{"formula": "δ-Cr", "xc": "DFT-LDA", "density of states within about 0.4 eV of the Fermi level [states/eV per atom]": 0.816}